With LDA, we obtain for a (101)-oriented Bi<sub>2</sub>O<sub>2</sub>Se surface (I4/mmm, no. 139) (11.1 Å film) an ionization potential of 4.73 eV. When Bi2O2Se (I4/mmm) is measured, the ionisation energy is 5.1 eV (n-type, valence band level).

Calculations on a (100)-oriented tetragonal HfO<sub>2</sub> surface (5.3 Å film) with PBE yield an ionization potential of 4.58 eV.

Calculations on the (010) surface of Al5P2As2Sb (Imm2) (8.1 Å film) with PBEsol yield an ionization potential of 4.94 eV.

With PBE, we obtain for a (11-20)-oriented Pb<sub>2</sub>SSe surface (R-3m, no. 166) (8.6 Å film) an ionization potential of 4.69 eV.

Calculations on a (100)-oriented B<sub>3</sub>Sb<sub>2</sub>As surface (Imm2, no. 44) (3.6 Å film) with LDA yield an ionization potential of 5.23 eV.

Calculations on a two-dimensional (2D) nanosheet of indium gallium telluride (InGaTe<sub>2</sub>) with PBE (remark: doubtful) yield an ionization potential of 5.13 eV.

Calculations on the (010) surface of In3PAsSb (Imm2) (4.4 Å film) with PBE+D3(BJ) yield an ionization potential of 4.76 eV.

With LDA, we obtain for a two-dimensional (2D) nanosheet of bismuth telluride (Bi<sub>2</sub>Te<sub>3</sub>) (R-3m, no. 166) (2 layers) an ionization potential of 5.02 eV. Measurements on Bi2Te3 (R-3m) find an ionisation energy of 5.3 eV (photoemission threshold).

With PBEsol, we obtain for the (10-10) surface of wurtzite ZnTe (P63mc) (14.8 Å film) an ionization potential of 5.13 eV. Measurements on ZnTe (phase not stated) find an ionisation energy of 5.76 eV (photothreshold).

Calculations on the (11-20) facet of sodium ytterbium sulfide (NaYbS<sub>2</sub>) (R-3m, no. 166) (3.9 Å film) with r2SCAN (remark: 4f levels left out) yield an ionization potential of 5.98 eV.

Calculations on the (11-20) facet of hafnium carbide (HfC) (P6<sub>3</sub>mc, no. 186) (5.7 Å film) with LDA yield an ionization potential of 3.44 eV.

Calculations on the (11-20) facet of tungsten molybdenum nitride (WMoN<sub>2</sub>) (P3m1, no. 156) (5.8 Å film) with PBE yield an ionization potential of 4.15 eV.